Calculated properties

amorphous InGaZnO4 of low density (4.75 g/cm³), O atom (bonded to 1 In and 2 Ga; 3.30 Å from the defect) at an O vacancy holding one H (charge +1; as H on metal; the missing O was bonded to 2 In and 1 Ga; nearest metals Ga at 1.8 Å, In at 2.3 Å, In at 2.7 Å, Zn at 3.2 Å and In at 3.5 Å) by r²SCAN (remark: not checked against measurements; a learned potential made the glass; without the cell's charged background, about 0.2 eV higher per unit of positive charge; with the core hole its sign may differ) → initial-state chemical shift of the O 1s binding energy from its mean in the defect-free film 0.35 eV, initial-state ΔBE(O 1s) vs. the same atom without the defect 0.28 eV